First-principles data

Crystal  Space group  Case  Method  Remark  Result  experiment
Cd3ZnSe4  Amm2  neutral Se vacancy (next to 2 Cd and 2 Zn), 32-atom cell  B3LYP  -  calculated max. energy gap near EF 1.915 eV; calculated energy of the lowest unoccupied state relative to the highest occupied state 1.915 eV  -
Ga3N2P  Cm  -  r²SCAN+D3(BJ)-ATM  -  calculated max. energy gap near EF 0.578 eV; calculated energy of the lowest unoccupied state relative to the highest occupied state 0.578 eV  -
Cs2N3Br  P4/mbm  neutral cesium monovacancy, calculated in a cell of 24 atoms  GW (G0W0 from r²SCAN)  doubtful: a single step from semilocal orbitals may not be sound here  calculated max. energy gap near EF 4.501 eV; calculated energy of the lowest unoccupied state relative to the highest occupied state 1.123 eV  -
H8Mn4P4SO19  P1  -  PBEsol  not the ground state  calculated max. energy gap near EF 0.663 eV; calculated energy of the lowest unoccupied state relative to the highest occupied state 0.663 eV  -
β-Si3N4  P63/m  Pb substituting for Si, 4.17% Pb  B3PW91  -  calculated max. energy gap near EF 4.584 eV; calculated energy of the lowest unoccupied state relative to the highest occupied state 4.584 eV  undoped Si3N4 (amorphous): band gap = 5.0 eV (stoichiometric)
YC3O6H3  R3m  -  evGW0@r²SCAN  -  calculated max. energy gap near EF 7.627 eV; calculated energy of the lowest unoccupied state relative to the highest occupied state 7.627 eV  -
LiNbF6 (lithium niobium fluoride)  R-3  substitutional oxygen on the fluorine site, x_O = 16.7%  PBE0@PBE  doubtful  calculated max. energy gap near EF 3.666 eV  -
ferroelectric LiTaO3  R3c  As substituting for Li, 1 in 8  HSEsol  -  calculated max. energy gap near EF 2.258 eV; calculated energy of the lowest unoccupied state relative to the highest occupied state 1.840 eV  undoped LiTaO3 (R3c): band gap = 4.6 eV
BaCaTe4  P4/nbm  Na substituting for Ca, 1 in 8  HSE06  -  calculated max. energy gap near EF 0.835 eV; calculated energy of the lowest unoccupied state relative to the highest occupied state 0.000 eV  -
Mo2WS3Se3  P3m1  substitutional phosphorus on the selenium site (site 2 of 3), 1 of 12 replaced  r²SCAN+D3(BJ)  -  calculated max. energy gap near EF 0.324 eV; calculated energy of the lowest unoccupied state relative to the highest occupied state 0.000 eV  -
KFeAgF6 (potassium iron silver fluoride)  C2  -  HISS  -  calculated max. energy gap near EF 4.232 eV; calculated energy of the lowest unoccupied state relative to the highest occupied state 4.232 eV; maximum site-projected spin moment 4.262 Bohr magnetons  -
ordered PtS0.5Se1.5  -  neutral platinum antisite on the selenium site (site 1 of 2) in a sheet, calculated in a cell of 24 atoms  rVV10  -  calculated max. energy gap near EF 1.320 eV; calculated energy of the lowest unoccupied state relative to the highest occupied state 1.320 eV  -
Ga3InTe2Se2  R3m  -  HSE06+D3(BJ)  -  calculated max. energy gap near EF 0.895 eV; calculated energy of the lowest unoccupied state relative to the highest occupied state 0.895 eV  -
LiNbO2  P63/mmc  Co substituting for Nb, 1 in 8  HSE06  -  calculated max. energy gap near EF 0.533 eV; calculated energy of the lowest unoccupied state relative to the highest occupied state 0.533 eV; cell spin magnetic moment 4 Bohr magnetons; maximum site-projected spin moment 2.498 Bohr magnetons  -
Sc3AuO6 (scandium gold oxide)  P-1  neutral oxygen monovacancy (next to 4 Sc), calculated in a cell of 30 atoms  mTASK  -  calculated max. energy gap near EF 1.891 eV; calculated energy of the lowest unoccupied state relative to the highest occupied state 1.891 eV  -
Ge2AlTaO6  -  substitutional copper on the germanium site in a sheet, 1 of 6 replaced  TASK  -  calculated max. energy gap near EF 3.670 eV; calculated energy of the lowest unoccupied state relative to the highest occupied state 0.000 eV  -
Cu2CaSiS4  I-42m  -  DD-r²SCANH  -  calculated max. energy gap near EF 3.160 eV; calculated energy of the lowest unoccupied state relative to the highest occupied state 3.160 eV  -
Al3In2PSb4  Imm2  -  HSE06  -  calculated max. energy gap near EF 0.934 eV; calculated energy of the lowest unoccupied state relative to the highest occupied state 0.934 eV  -
Ba2CdH6 (barium cadmium hydride)  I4/mmm  -  HSE06  -  calculated max. energy gap near EF 2.098 eV; calculated energy of the lowest unoccupied state relative to the highest occupied state 2.098 eV  -
Ag4BC23F20  Imm2  -  HSE06+D3(BJ)  -  calculated max. energy gap near EF 2.352 eV; calculated energy of the lowest unoccupied state relative to the highest occupied state 1.254 eV; maximum site-projected spin moment 0.140 Bohr magnetons  -
InGa5Al2Sb8 (indium gallium aluminum antimonide)  P1  neutral indium antisite on the aluminum site (site 1 of 2), calculated in a cell of 32 atoms  SCAN0  -  calculated max. energy gap near EF 1.131 eV; calculated energy of the lowest unoccupied state relative to the highest occupied state 1.131 eV  -
Sc4InGaN6 (scandium indium gallium nitride)  Pmm2  neutral scandium monovacancy (site 4 of 4), calculated in a cell of 24 atoms  WC  -  calculated max. energy gap near EF 1.193 eV; calculated energy of the lowest unoccupied state relative to the highest occupied state 0.000 eV  -
NaK2SbCl6  R3  substitutional cesium on the potassium site (site 2 of 2), 1 of 8 replaced  HSE06  -  calculated max. energy gap near EF 4.129 eV; calculated energy of the lowest unoccupied state relative to the highest occupied state 4.129 eV  -
Al5InAs5Sb  Cm  neutral arsenic monovacancy (site 1 of 5), calculated in a cell of 36 atoms  HSE06  -  calculated max. energy gap near EF 0.509 eV; calculated energy of the lowest unoccupied state relative to the highest occupied state 0.000 eV  -